First-principles data

According to r²SCAN with HSE06 band edges, a Fe interstitial defect in polar orthorhombic ZrO2 (in the growth that favours it most) (remark: further charges may be stable) has a defect formation energy E^f for a mid-gap Fermi level of 2.90 eV. At the r2SCAN level, diffusion of interstitial B in bcc Nb (Im-3m) shows a migration barrier for 3D percolation of 0.88 eV. At the r²SCAN with HSE06 band edges level, a H interstitial defect in AlV3O9 (C2/c) shows an emission bandwidth at 300 K for hole capture by a center of charge 0 of 0.67 eV. At the RPA+ on r²SCAN's orbitals level, diffusion of interstitial Ni in rock-salt MgO (doubly positive, unpaired electrons: 2) (remark: this method missed its lab check) shows a migration energy Em for 3D transport of 0.36 eV. At the r2SCAN level, a chemically disordered alloy of Y0.75Bi0.25F3 (Pnma) shows an E_mix of 4.9 meV atom⁻¹, a regular solution parameter Ω of 0.105 eV per shared site, a mass density of 5.92 g/cm^3 and an excess volume relative to Vegard's law of 0.0 %. At the r²SCAN+rVV10 with HSE06 band edges level, F replacing Se in LaSe2 (P21/c) (site 4e at 0.5 0.68 0.38, in the growth that favours it most) (remark: further charges may be stable) shows a defect formation energy E^f for a mid-gap Fermi level of 1.04 eV. At the r²SCAN with HSE06 band edges level, Tb replacing Ca in titanite-type CaAlTaO5 (remark: further charges may be stable) shows a ZPL position for hole capture by a center of charge 0 of 4.80 eV, a structural relaxation energy after a defect of charge 0 captures a hole of 1.06 eV, a mean phonon energy of the q → q + 1 hole-capture transition with q = 0 of 84 meV, a classical barrier ΔEb for non-radiative hole capture in the 0 charge state of 3.30 eV, a PL peak position for radiative hole capture by the 0 charge state of 3.74 eV and an emission bandwidth at 300 K for hole capture by a center of charge 0 of 0.73 eV. According to r²SCAN with HSE06 band edges, S on Ge's site in diamond-cubic Ge (Fd-3m) (remark: further charges may be stable) has a double donor level (2+/+) above Ev of 0.06 eV, a double donor level (2+/+) below Ec of 0.70 eV, a donor level (+/0) above Ev of 0.43 eV, a donor level (+/0) below Ec of 0.33 eV, a transition level (0/2-) above Ev of 0.76 eV and a transition level (0/2-) below Ec of 0.00 eV. When Ge (Fd-3m) is measured, the defect level below the conduction band is 590 meV, or 0.59 eV (for S, substitutional double donor, singly ionised state D+ (+/++)), the defect level below the conduction band is 280 meV, or 0.28 eV (for S, double donor, neutral state D0 (0/+), substitutional) and the defect level below the conduction band is 0.3 eV (for S, donor (+/0), substitutional).